DFT results

| Crystal | Space group | Case | Functional | Result |
|---|---|---|---|---|
| Ca2Mg6Zn3 | P-62m | - | r2SCAN | electric field gradient V_zz at Ca -0.11 ×10²¹ V/m²; quadrupole asymmetry parameter for calcium 0.00; magnitude of C_Q(Ca) 0.110 MHz; highest NQR transition frequency for Ca 0.024 MHz; electric field gradient V_zz at Zn 1.28 ×10²¹ V/m²; quadrupole asymmetry parameter for zinc 0.46 |
| Cs2TlInBr6 | Fm-3m | - | r2SCAN+rVV10 shifted to the HSE06 gap | zero-frequency electronic refractive index 1.96; clamped-ion dielectric permittivity ε(∞) 3.84; real refractive index (589 nm) 2.09; direct optical absorption onset E_onset at 1 μm⁻¹ 3.05 eV; calculated blueshift of the absorption onset from the bandgap 0.79 eV; direct optical absorption onset E_onset at 10 μm⁻¹ 3.05 eV |
| Li6NiF8 | Fm-3m | - | r2SCAN+U | magnetic moment per atom 0.0 Bohr magnetons per atom |
| Ba4Pt3Ga | Pmm2 | - | r2SCAN | Re(ε) at 633 nm 3.5; imaginary permittivity ε″ at 633 nm 14 |
| Au6ZnAl | I4/mmm | - | r2SCAN | cell volume per atom 17 Å³ per atom |
| C4H4N8 | P2_1/c | - | r2SCAN+rVV10 | conduction-band density-of-states effective mass 2.8 mₑ; 300 K effective density of conduction-band states N_C 1.2e+20 cm^-3; E_CB2 − E_CB1 0.17 eV; effective mass (holes) 3.8 mₑ; density of states effective mass of holes 6.9 mₑ; VB effective density of states at 300 K 4.6e+20 cm^-3 |
| V3RuRh6 | P2_1/m | - | r2SCAN | magnetic moment per atom 0.2 Bohr magnetons per atom |
| La3RhIrPtSn3 | P-6 | recoil-free γ-ray resonance absorption by iridium-193 | r2SCAN | chemical isomer shift of Ir relative to iridium metal 1.08 mm/s |